BaMn3O6 [C2/m, No. 12] by r2SCAN+U => formation energy from the elements -2.22 eV per atom
Y2Zn3 [Immm, No. 71] by r2SCAN => formation energy from the elements -0.35 eV per atom
Sc2TaC2 [C2/c, No. 15] by r2SCAN => formation energy from the elements -0.72 eV per atom
ZrMoSi [Pnma, No. 62] by r2SCAN => formation energy from the elements -0.76 eV per atom